Simulation summary

At the r2SCAN+rVV10//rev-vdW-DF2 level, the splitting of Al(C2H5)Cl* into AlCl* and C2H5* on the Ni2Al3(10-11) surface with aluminum as the outermost layer (remark: the same calculation in rev-vdW-DF2 missed its lab check; the barrier may be too low, as DFT didn't follow the whole path) shows an activation barrier from the adsorbed reactant of 0.35 eV.
According to optB88-vdW//rev-vdW-DF2, the bond-breaking step that turns adsorbed SiH3F into adsorbed SiH3 plus fluorine adatom on Si/Ti-terminated Ti5Si3(0001) (remark: the same calculation in rev-vdW-DF2 missed its lab check; the program warned about an electronic state; it probably has a faster way to split) has an activation barrier from the adsorbed reactant of 0.32 eV and an energy of the transition state relative to the gas-phase reactant of -2.10 eV.
At the r2SCAN+rVV10//rev-vdW-DF2 level, adsorbed HCOOH splitting into adsorbed HCO and OH on Ru(10-15) predosed with 1.8 (Cp) per nm² (supercell area of 1.69 nm²) (remark: the same calculation in rev-vdW-DF2 missed its lab check on clean surfaces' barriers) shows an activation barrier from the adsorbed reactant of 0.44 eV and a reverse activation barrier from the separately adsorbed products of 1.76 eV.
According to r2SCAN+rVV10//rev-vdW-DF2, the reaction TaBr5* → TaBr4* + Br* on Al-terminated Al3Ta(110) precovered with 3.6 CH3CH(CH2)CH3 per nm² (1.4 nm² cell) (remark: the same calculation in rev-vdW-DF2 missed its lab check on clean surfaces' barriers; the layer rearranges into a higher form than its reference, and a lower one may exist) has an activation barrier from the adsorbed reactant of 0.47 eV.
At the r2SCAN+rVV10//rev-vdW-DF2 level, cleavage of hydrogen from surface-bound CCHCHCHC, with CCHCHCC and H both staying adsorbed, on Mo5Si3(110) terminated by silicon (remark: the same calculation in rev-vdW-DF2 missed its lab check; the barrier may be too low, as DFT didn't follow the whole path; a much lower path may exist) shows an activation barrier from the adsorbed reactant of 1.65 eV.
At the r2SCAN+rVV10//rev-vdW-DF2 level, the surface reaction Si2Cl6(ads) → 2 SiCl3(ads) on Ni/Si-terminated NiSi(111) with 1.7 CH2CHCH2 per nm² coadsorbed (supercell area of 1.16 nm²) (remark: the same calculation in rev-vdW-DF2 missed its lab check on clean surfaces' barriers; the layer rearranges into a higher form than its reference, and a lower one may exist; DFT didn't follow the whole path) shows an activation barrier from the adsorbed reactant of 1.37 eV and an energy of the transition state relative to the gas-phase reactant of 0.70 eV.
According to optB88-vdW//rev-vdW-DF2, the CH3CH(CH3)OH* → CH3C(CH3)OH* + H* reaction on toluene-precovered (1.1 toluene/nm²) Mo(110) (supercell area of 1.75 nm²) (remark: the same calculation in rev-vdW-DF2 missed its lab check on clean surfaces' barriers) has an activation barrier from the adsorbed reactant of 0.95 eV.
At the RPBE//rev-vdW-DF2 level, the reaction Ni(CO)4* → Ni(CO)3* + CO* on Al/Ni-terminated NiAl(110) precovered with 10.7 H per nm² (0.94 nm² cell) (remark: the layer rearranges into a higher form than its reference, and a lower one may exist; the saddle has no imaginary mode on a rigid slab; the reactant is unbound in this method, so this means little) shows an activation barrier from the adsorbed reactant of 0.64 eV.
According to RPBE//rev-vdW-DF2, the reaction Cu(Me-amd)* → Cu* + Me-amd* on Al-terminated θ-CuAl2(001) precovered with 21.9 Cu per nm² (1.46 nm² cell, Me-amd: N,N'-dimethylacetamidinate) (remark: the surface itself rearranges; the layer rearranges into a lower form than its reference; an adsorbed state may be short-lived; the layer has a lower arrangement that the search missed; the barrier may be too high, as the path starts above the reactants' lowest state; counts from the reactant's rearranged layer; the top may be too high, as its layer is in a higher form than the reactant's; the layer is metastable) has an activation barrier from the adsorbed reactant of 1.00 eV.
At the r2SCAN+rVV10//rev-vdW-DF2 level, the dissociation of adsorbed COH into adsorbed CO and H on Si/Ti-terminated C54 TiSi2(131) (a < b < c setting) (remark: the same calculation in rev-vdW-DF2 missed its lab check) shows an activation barrier from the adsorbed reactant of 0.71 eV.
According to optB88-vdW//rev-vdW-DF2, MeCp–SiI2 bond breaking, cyclo[C(CH3)(SiI2)CHCHCHCH]* → (MeCp)* + SiI2*, on Si-terminated ZrSi2 (021) (lattice parameters c < a < b) (remark: the same calculation in rev-vdW-DF2 missed its lab check) has an activation barrier from the adsorbed reactant of 0.25 eV.
At the optB88-vdW//rev-vdW-DF2 level, the surface reaction H2(ad) → 2 H(ad) on Rh(211) with coadsorbed cyclopentadienyl at 2.2 nm⁻² (supercell area of 1.78 nm²) (remark: the same calculation in rev-vdW-DF2 missed its lab check on clean surfaces' barriers; the layer rearranges into a higher form than its reference, and a lower one may exist; it may split as it lands) shows an activation barrier from the adsorbed reactant of 0.37 eV.
According to r2SCAN+rVV10//rev-vdW-DF2, Ta(CH3)(NH)Cl(ads) → Ta(CH3)Cl(ads) + NH(ads) on ε-TaN(10-11) (N termination) (remark: the same calculation in rev-vdW-DF2 missed its lab check; the saddle has no imaginary mode on a rigid slab) has an activation barrier from the adsorbed reactant of 1.05 eV.
At the rev-vdW-DF2 level, the reaction Ir(C2H4)2(acac)* → Ir(CH3C(O)CHC(CH2)O)(C2H4)2* + H* on Ir(100) (acac: acetylacetonate) (remark: this method missed its lab check; it probably has a faster way to split) shows an activation barrier from the adsorbed reactant of 0.58 eV and an energy of the transition state relative to the gas-phase reactant of -3.01 eV.
At the r2SCAN+rVV10//rev-vdW-DF2 level, ZrF* → Zr* + F* on Al-terminated D0₂₃-ZrAl3(110) (remark: the same calculation in rev-vdW-DF2 missed its lab check) shows an activation barrier from the adsorbed reactant of 1.47 eV.
At the rev-vdW-DF2 level, the reaction CH3CCC* → CH2CCC* + H* on Co/Si-terminated CoSi2(110) (remark: this method missed its lab check) shows an activation barrier from the adsorbed reactant of 0.66 eV.
According to r2SCAN+rVV10//rev-vdW-DF2, the reaction CH2* → CH* + H* on Sc/Si-terminated ScSi(010) (axes c < a < b) (remark: the same calculation in rev-vdW-DF2 missed its lab check) has an activation barrier from the adsorbed reactant of 1.01 eV.
According to RPBE//rev-vdW-DF2, the reaction CH2C* → CHC* + H* on Al/Ru-terminated RuAl(110) has an activation barrier from the adsorbed reactant of 0.78 eV.
According to r2SCAN+rVV10//rev-vdW-DF2, Si2H6* → SiH3SiH2* + H* on I-precovered, Si-terminated tetragonal MoSi2(112) (5.6 I/nm²) (supercell area of 1.24 nm²) (remark: the same calculation in rev-vdW-DF2 missed its lab check on clean surfaces' barriers; the surface itself rearranges; the barrier may be far too high, as the path may not begin at the reactant's lowest pose; the layer rearranges into a higher form than its reference, and a lower one may exist; the search may have missed a lower arrangement of the layer) has an activation barrier from the adsorbed reactant of 0.70 eV.
According to optB88-vdW//rev-vdW-DF2, the elementary step N2* → 2 N* on the Si-terminated (10-12) surface of NbSi2 bearing 15.6 preadsorbed Si per nm² (supercell area of 1.53 nm²) (remark: the same calculation in rev-vdW-DF2 missed its lab check on clean surfaces' barriers; the surface itself rearranges; the layer rearranges into a lower form than its reference; an adsorbed state may be short-lived; the layer has a lower arrangement that the search missed; the barrier may be far too high, as the path may not begin at the reactant's lowest pose; the layer is metastable) has an activation barrier from the adsorbed reactant of 1.71 eV.
At the RPBE//rev-vdW-DF2 level, the transformation of surface-bound Hf(NH2)F into surface-bound Hf(HF)(NH) on the hafnium/nitrogen-terminated (100) face of HfN (remark: the path's real top is probably higher; probably too high; only an estimate, as no saddle converged; a reactant or product has no intact minimum) shows an activation barrier from the adsorbed reactant of 2.64 eV.
According to RPBE//rev-vdW-DF2, the dissociation step Mo(NH3)(PF3)(ad) → Mo(NH3)(ad) + PF3(ad) on β-Mo2N(001) with mixed Mo/N termination (remark: only an estimate, as no saddle converged) has an activation barrier from the adsorbed reactant of 0.04 eV.
At the RPBE//rev-vdW-DF2 level, AlH(CH3)2(ads) → Al(CH3)2(ads) + H(ads) on Me-amd-precovered (2.5 nm⁻²) Al/Sc-terminated Al3Sc(111) (2.03 nm² cell, Me-amd: N,N'-dimethylacetamidinate) (remark: the reactant is unbound in this method, so this means little) shows an activation barrier from the adsorbed reactant of 0.06 eV.
According to optB88-vdW//rev-vdW-DF2, the reaction Si2Cl6* → 2 SiCl3* on Si-terminated PtSi(011) (axes b < a < c) precovered with 3.8 CH2CHCH2 per nm² (1.58 nm² cell) (remark: the same calculation in rev-vdW-DF2 missed its lab check on clean surfaces' barriers; the barrier may be too low, as DFT didn't follow the whole path; DFT didn't follow the whole path) has an activation barrier from the adsorbed reactant of 1.13 eV and an energy of the transition state relative to the gas-phase reactant of 0.27 eV.